amorphous In-Ga-Zn oxide (In:Ga:Zn = 4:2:3), Zn atom (bonded to 4 O; 3.64 Å from the defect) at an O vacancy holding one H (charge -1; as H on metal; the missing O was bonded to 1 In, 1 Ga and 2 Zn; nearest metals In at 1.4 Å, In at 2.1 Å, In at 2.1 Å, Zn at 3.0 Å and Ga at 3.4 Å) by LAK on r²SCAN geometries (remark: such values missed their lab check; a learned potential made the glass; metals trap two of the electrons, and in HSE06 such forms are almost never as stable as charge +1; the sign means little, as η is near 1) => ⁶⁷Zn NQCC (C_Q) 23.7 MHz
a-InGaZnO4 model prepared by cooling at 270 K/ps, Zn atom (bonded to 4 O; 2.84 Å from the defect) at interstitial H (charge -1; as a hydroxyl; nearest metals In at 2.5 Å, In at 2.5 Å, In at 2.8 Å, Zn at 2.8 Å and In at 3.0 Å) by DFT (r2SCAN) (remark: such values missed their lab check; a learned potential made the glass; metals trap two of the electrons, and in HSE06 such forms are almost never as stable as charge +1) => ⁶⁷Zn NQCC (C_Q) 25.6 MHz, quadrupolar asymmetry 0.67
amorphous multicomponent oxide with In, Ga and Zn cations in a mole ratio of 1:1:2, Zn atom (bonded to 4 O; 3.49 Å from the defect) at an O vacancy holding two H (charge +2; as one H on metal and a hydroxyl; the missing O was bonded to 2 In and 2 Zn; nearest metals In at 2.0 Å, Zn at 2.5 Å, In at 2.8 Å, Zn at 3.1 Å and Zn at 3.5 Å) by HSE06 on r²SCAN geometries (remark: such values missed their lab check; a learned potential made the glass) => ⁶⁷Zn NQCC (C_Q) 30.2 MHz
amorphous multicomponent oxide with In, Ga and Zn cations in a mole ratio of 1:3:6, Zn atom (bonded to 4 O; to 5 O without the defect; 3.03 Å from the defect) at an O vacancy (charge +2; the missing O was bonded to 1 In and 3 Zn; nearest metals Zn at 2.2 Å, In at 2.4 Å, Zn at 2.8 Å, Ga at 3.0 Å and Zn at 3.0 Å) by DFT (r2SCAN) (remark: such values missed their lab check; a learned potential made the glass) => ⁶⁷Zn NQCC (C_Q) 28.1 MHz, quadrupolar asymmetry 0.15